compound  case  theory  remark  E_f + Em (lowest formation energy, long-range migration barrier), q = +1 [eV]
interstitial H in amorphous InGaZnO4 of low density (5.53 g/cm³)  168-atom sample no. 5, Fermi level at the conduction band minimum, against ½H2  DD-PBE0  a learned potential made the glass; the activation energy is too high, to judge by measurements  0.66
H_i in a-In-W-O (In:W = 14:1)  N = 156 atoms, sample 5, EF − E_CBM = 0, with respect to ½H2  HISS  a learned potential made the glass; the activation energy is too high, to judge by measurements on In-Ga-Zn oxides  0.19
H_i in a-Ga-Zn-O (Ga:Zn = 1:1)  N = 162 atoms, sample 5, EF − E_CBM = 0, with respect to ½H2  HSE06 (relaxed in HSE06)  a learned potential made the glass; the activation energy is too high, to judge by measurements  0.73
interstitial H in amorphous In-Sn-Zn oxide (In:Sn:Zn = 1:1:1)  150-atom sample no. 4, Fermi level at the conduction band minimum, against ½H2  HSE06  a learned potential made the glass; the activation energy is too high, to judge by measurements on In-Ga-Zn oxides  -0.19